GGA-PBEsol run on Ge4BiSb3Te10 [Pm] finished: E_form = -0.08 eV/atom
GGA-PBE run on orthorhombic Sn4Cu [#68] finished: E_form = 0.02 eV/atom
r²SCAN run on RbSn4P3O12 [F-43c] finished: E_form = -2.12 eV/atom
GGA-PBE run on Nb3MoCo2 [Fmm2] (remark: doubtful: it includes the strain energy of another functional's geometry) finished: E_form = -0.11 eV/atom
MACE-MPA-0 (machine-learned potential) run on Pb2LaNbS6 [Pmm2] finished: E_form = -0.89 eV/atom
GGA-PBEsol run on rhombohedral Fe2MoHfSb2 [#160] finished: E_form = -0.34 eV/atom
DFT-LDA run on Hf4SeS7, freestanding sheet finished: E_form = -1.63 eV/atom
GGA-PBEsol run on orthorhombic AgCo2Ir [#47] finished: E_form = 0.29 eV/atom
MS2 run on GeSiO4 [Cmmm] (remark: doubtful: it includes the strain energy of another functional's geometry) finished: E_form = -2.32 eV/atom
PET-MAD-S 1.6 (machine-learned potential) run on rhombohedral Ti4C3N [#166] finished: E_form = -1.31 eV/atom
PET-OMAD-S (machine-learned potential) run on SnPbSi2S6 [R3] finished: E_form = -0.42 eV/atom
r²SCAN run on tetragonal Re2WO9 [#123] finished: E_form = -1.87 eV/atom